Simulation summary

| Crystal | Space group | Functional | Largest lasting moment of a d shell in the paramagnet [μB] | Largest instantaneous moment of a d shell [μB] | Mass enhancement of the quasiparticles |
|---|---|---|---|---|---|
| tetragonal RuCo<sub>2</sub>GeSi<sub>2</sub> | P4mm, tetragonal | PBEsol+DMFT | 0.324 | 1.411 | 1.423 |